First-principles data

monoclinic Al6Cu2Ir5Co [Pm, #6] | MACE-MPA-0 (machine-learned potential) | ΔH_mix relative to Co3CuAl3 (R3m) and Ir3CuAl3 (R3m) -1.006 meV atom⁻¹